According to r2SCAN on r2SCAN+rVV10 geometries, 2H-MoSe2 (space group P63/mmc) with I replacing 2.08% of the Se atoms (6.7×10²⁰ cm⁻³) (non-SOC calculation, bulk layered phase, ordered array of charge-neutral dopants, undoped lattice constants from r2SCAN+rVV10) (remark: the same calculation in HSE06 missed its lab check) has an optical effective mass along c (undoped host with as many electrons in rigid bands) of 0.611 m_e and an optical effective mass perpendicular to c (undoped host with as many electrons in rigid bands) of 0.715 m_e.
At the TASK on r2SCAN geometries level, InAlP2 (P-4m2) with a substitutional Be concentration of 3.4×10²⁰/cm³ (3.12% of In lattice sites) (ordered alloy, neutral dopants in a periodic supercell, undoped r2SCAN lattice parameters, without SOC) (remark: the same calculation in HSE06 missed its lab check) shows an optical effective mass along c (undoped host with as many holes in rigid bands) of 0.680 m_e and an optical effective mass perpendicular to c (undoped host with as many holes in rigid bands) of 0.540 m_e.
According to HSE06 on r2SCAN geometries, ZnO (P63mc) with Ge on 2.78% of the Zn sites (1.2×10²¹ cm⁻³) (periodic array of neutral dopants, at the undoped r2SCAN lattice, site symmetry 3m, no spin-orbit coupling) (remark: this method missed its lab check; another form is close in energy, and other methods may prefer it) has an optical effective mass along c (undoped host with as many electrons in rigid bands) of 0.520 m_e and an optical effective mass perpendicular to c (undoped host with as many electrons in rigid bands) of 0.540 m_e.